compound, theory, remark, result
La substituting for W in free-standing monolayer 2H-WS2, r2SCAN+rVV10, not checked against measurements, formation energy when neutral (from double-hcp La and bcc W) 2.33 eV
Sn substituting for Te in free-standing monolayer 2H-MoTe2, r2SCAN+rVV10, "a lower bound, as the guest's own compounds aren't counted; not checked against measurements", "Mo-rich formation energy for charge state q = 0, with tin supplied from α-Sn 1.83 eV; Te-rich formation energy for charge state q = 0, with tin supplied from α-Sn 2.16 eV"
Ir on Pt's site beside a vacancy of S in free-standing monolayer 1T-PtS2, r2SCAN+rVV10, not checked against measurements, "formation energy when neutral (from fcc Ir, fcc Pt and α-S) 2.51 eV"
Au on Pt's site in free-standing monolayer 1T-PtSe2, rev-vdW-DF2, "a lower bound, as the guest's own compounds aren't counted; not checked against measurements", "formation energy in charge state 0, Pt-rich conditions, with Au in equilibrium with fcc Au 1.74 eV; formation energy in charge state 0, Se-rich conditions, with Au in equilibrium with fcc Au 0.86 eV"
an adatom of Au on free-standing monolayer 2H-WTe2, r2SCAN+rVV10, not checked against measurements, "zero-charge defect formation energy, bulk fcc gold reservoir 2.51 eV"
substitutional Mo on the B site (Mo_B) in freestanding monolayer h-BN, rev-vdW-DF2, "depends on the cell's size; a lower bound, as the guest's own compounds aren't counted; not checked against measurements", "E^f(q = 0) at the B-rich limit, Mo chemical potential set by bulk bcc Mo 7.02 eV; E^f(q = 0) at the N-rich limit, Mo chemical potential set by bulk bcc Mo 4.47 eV"
(N_Se)_2 complex on adjacent sites across the thickness of a free-standing 2H-WSe2 single layer, rev-vdW-DF2, not checked against measurements, formation energy of the neutral defect relative to gas-phase N2 and solid Se 2.33 eV
single Ta-for-Mo substitution in a freestanding 2H-MoS2 monolayer strained in plane to ε_xx = ε_yy = +4%, r2SCAN+rVV10, not checked against measurements, neutral formation energy from bcc Ta and bcc Mo -1.00 eV
single OH-for-Se substitution in freestanding 1L InSe, r2SCAN+rVV10, "a lower bound, as the guest's own compounds aren't counted; not checked against measurements", "neutral formation energy, In-rich, with O from O2 gas and H from H2 gas -1.80 eV; neutral formation energy, Se-rich, with O from O2 gas and H from H2 gas -0.60 eV"
Ga on Se's site in free-standing monolayer GaSe, rev-vdW-DF2, not checked against measurements, "charge-neutral formation energy, solid Ga and solid Se references 2.99 eV; neutral-state formation energy at the Ga-rich chemical potential limit 1.93 eV; neutral-state formation energy at the Se-rich chemical potential limit 4.05 eV"
free-standing 1T-HfS2 monolayer with Sn at the S site, rev-vdW-DF2, depends on the cell's size; a carrier spreads over the cell; not checked against measurements, formation energy when neutral (from α-Sn and α-S) 3.62 eV
freestanding TiS3 monolayer with one inner S atom replaced by N, rev-vdW-DF2, "a lower bound, as the guest's own compounds aren't counted; not checked against measurements", "energy of formation when neutral, titanium-rich, taking nitrogen from N2 gas 0.92 eV; energy of formation when neutral, sulfur-rich, taking nitrogen from N2 gas 2.31 eV"
nitrogen atom replacing tellurium in a free-standing GaTe monolayer, r2SCAN+rVV10, not checked against measurements, formation energy of the neutral defect relative to gas-phase N2 and solid Te 1.87 eV
free-standing 1T-SnS2 monolayer with As at the S site, HSE06, "a lower bound, as the guest's own compounds aren't counted; not checked against measurements", "E_f(q = 0), Sn-rich, μ_As = μ(solid As) 1.56 eV; E_f(q = 0), S-rich, μ_As = μ(solid As) 2.24 eV"
free-standing 1T-HfSe2 monolayer with Br at the Se site, rev-vdW-DF2, "depends on the cell's size; a lower bound, as the guest's own compounds aren't counted; not checked against measurements", "E_f(q = 0), Hf-rich, μ_Br = μ(solid Br) -1.98 eV; E_f(q = 0), Se-rich, μ_Br = μ(solid Br) -0.07 eV"
substitutional H on the Se site in a freestanding pentagonal PdSe2 monolayer, rev-vdW-DF2, not checked against measurements, formation energy of the neutral defect relative to gas-phase H2 and solid Se 2.07 eV
W substituting for Mo in free-standing monolayer 2H-MoSe2, HSE06, not checked against measurements, neutral formation energy from bcc W and bcc Mo 0.35 eV
an adatom of H on free-standing monolayer MoSi2N4, HSE06, depends on the cell's size; not checked against measurements, "formation energy for charge state q = 0, with H2 gas as the source 1.83 eV"
bismuth atom replacing chlorine in a free-standing BiOCl monolayer, r2SCAN+rVV10, not checked against measurements, formation energy when neutral (from solid Bi and Cl2 gas) 4.33 eV
C on Se's site in free-standing monolayer MoSSe (Janus 2H), rev-vdW-DF2, not checked against measurements, formation energy when neutral (from graphite and solid Se) 3.04 eV
free-standing puckered GeS ML with C at one S site, HSE06, not checked against measurements, formation energy when neutral (from graphite and α-S) 4.09 eV